Crystal; Space group; Case; Functional; Remark; Result
VCr; Fd-3m, No. 227; (1 1 1) face, 6.6 Å film; DFT (r2SCAN); -; density of states within about 0.2 eV of the Fermi level 0.964 states/eV per atom
ordered Ge0.4Si0.6; C2/c, No. 15; (1 0 0) face, 8.7 Å film, hydrogen-capped; PET-MAD-S 1.6 (machine-learned potential); -; surface energy relative to the bulk and H2 molecules 0.471 J/m²
Rh3Ru4Ti; Pmm2; -; DFT (r2SCAN); doubtful: it includes the strain energy of another functional's geometry; formation energy -0.2 eV per atom
Mg2Hf2Ti; I4/mmm, No. 139; (1 1 0) face, 4.2 Å film; DFT (PBEsol); -; computed band gap 0.0 eV
Pb6S2TeSe3; C2, No. 5; -; hybrid DFT (HSE06); -; "mean distance from Se to its 6 nearest neighbours 3.089 Å; mean distance from Te to its 6 nearest neighbours 3.186 Å"
TaRuCu; I4mm, No. 107; point defect Mn_Ru, 1 in 9; MACE-MPA-0 (machine-learned potential); -; substitution energy 0.7 eV
K2YScTe8; P422, No. 89; -; sX-LDA; -; computed band gap 0.2 eV
TaRhNiCu; I-4m2; Ru substituting for Rh, 12.5% Ru; DFT (r2SCAN); -; "lattice constant a 3.821 Å; lattice constant c 7.271 Å; mean distance from the doped site to its 12 nearest neighbours 2.657 Å; change in volume per atom 0.088 %"
MgNiP; P4/nmm; (100) surface, 11.3 Å film; DFT (PBEsol); -; density of states within about 0.2 eV of the Fermi level 0.581 states/eV per atom
Y6RuGa2; P-62m; -; hybrid DFT (HSE06); -; computed band gap 0.0 eV
Ca2Cu2Sn; C2/c, No. 15; (0 1 0) face, 11.2 Å film; DFT-LDA; -; computed band gap 0.0 eV
germanium(II) oxide; Pca21, No. 29; freestanding sheet, 1 layer; hybrid DFT (HSE06); -; computed band gap 4.3 eV
TaMo3; P4/nmm, No. 129; (1 0 1) face, 9.2 Å film; DFT (PBEsol); -; surface energy 3.6 J/m²
Mg2PdAu6; C2/m; -; r2SCAN+SOC; -; density of states within about 0.4 eV of the Fermi level 0.285 states/eV per atom
uranium(V,VI) oxide; Cmmm, No. 65; (1 0 0) face, 10.4 Å film; hybrid DFT (HSE06); -; magnetic moment 0.2 μB per atom
Ir2Cu2SO5; Cm, No. 8; -; SevenNet-l3i5 (machine-learned potential); doubtful: it relaxed to a cell whose proportions differ from the given one's by over 8%; "shear modulus (Hill average) 22.40 GPa; Young's modulus (Hill average) 61.78 GPa; highest zone-centre vibration of the computed cell 556.4 cm⁻¹; energy of mixing from IrCuO3 and IrCuS3 in the C2/m structure 60.78 meV/atom; Poisson's ratio (Hill average) 0.379; longitudinal speed of sound in a polycrystal 3.783 km/s"